crystal  symmetry  method  remark  net magnetic moment [μB per atom]
Sc5SbSe5  C2/m  r²SCAN  -  0.00
Be13C5N2  Cm, No. 8  r²SCAN  -  0.00
LuCo2P2  I4/mmm, No. 139  r²SCAN  -  0.00
Cs3LaF6  Ia-3, No. 206  r²SCAN+rVV10  -  0.00
SnB3O6  Pa-3, No. 205  PBEsol  -  0.00
NaW2O4F5  P1, No. 1  r²SCAN+rVV10  -  0.00
CaPb3Ru4O14  R-3m, No. 166  r²SCAN  the magnetic order is undecided  0.00
CuRhZrS4  P4_122, No. 91  r²SCAN  -  0.00
Ba3SrSn2RuO10  Cmmm, No. 65  r²SCAN  the magnetic order is undecided  0.12
WP6O9  P63/mmc  r²SCAN  -  0.00
CaZnPbAs2  P-3m1, No. 164  rev-vdW-DF2  -  0.00
SnO(SeO4)  C2/c, No. 15  r²SCAN+rVV10  -  0.00
MgNb3Ru4  I4/mmm  r²SCAN  -  0.00
BaLaScOsSiO3  Pbcm, No. 57  r²SCAN  -  0.00
Sr2Ir6TlGe2Si2As2  I4/mmm, No. 139  r²SCAN  -  0.00
PuB6O12  R-3  r²SCAN+rVV10  the magnetic order is undecided  0.11
K3Cr2V2F13  I4/mmm, No. 139  r²SCAN  the magnetic order is undecided  0.00
Cu2S3  C2, No. 5  r²SCAN+rVV10  -  0.00
Sc3CoPt2  Cmmm, No. 65  r²SCAN  -  0.18
LiNi16Si24Te8  P3m1, No. 156  r²SCAN  -  0.00
Ba2BiI  R-3m  HSE06  -  0.00
MgZnO2  P3m1  r²SCAN  -  0.00
Ta8InTe  P4/mmm, No. 123  r²SCAN+rVV10  -  0.00
Y3OsC  Cmcm  PBEsol  -  0.00